When cubic F6 K1 Rb1 Zn2 (Fm$\bar{3}$m, cubic) is calculated with PW91 (remark: doubtful: it includes the strain energy of another functional's geometry), the energy of mixing from KZnF3 and RbZnF3 in the Pm-3m structure is 1.293 meV/atom.